Formula  Space group  Method  dNN(V–Mo) [Å]  dNN(W–Mo) [Å]
V2W2Mo5  P-1  r2SCAN meta-GGA  2.64  2.69